Simulation summary

At the r2SCAN level, Ta3MnNi2Si3 (tantalum manganese nickel silicide) in Amm2, No. 38 (remark: the magnetic order is undecided) shows a largest atomic moment of 2.40 μB, a magnetisation of 0.16 T, a size of the spin polarisation at Fermi level of 18 % and a lead of parallel spins over the best other order of 3 meV per magnetic atom.

According to r2SCAN+U, V5O6 (vanadium oxide) in P-1, No. 2 has a largest atomic moment of 1.99 μB, a magnetisation of 0.00 T and a lead of parallel spins over the best other order of -195 meV per magnetic atom.

At the r2SCAN+U level, Fe3VO6 (iron vanadium oxide) in C2, No. 5 shows a largest atomic moment of 3.91 μB and a magnetisation of 0.21 T.

At the r2SCAN+rVV10 level, SrNi3O6 in C2/m shows a largest atomic moment of 1.60 μB, a magnetisation of 0.00 T and a lead of parallel spins over the best other order of -8 meV per magnetic atom.